trigonal lithium zirconium nitride (Li2ZrN2) (#164), +1% uniaxial deformation along [11-20] by PET-OMat-S (machine-learned potential) → E_strain 1.015 meV per atom, uniaxial stress σ (positive in tension) 3.152 GPa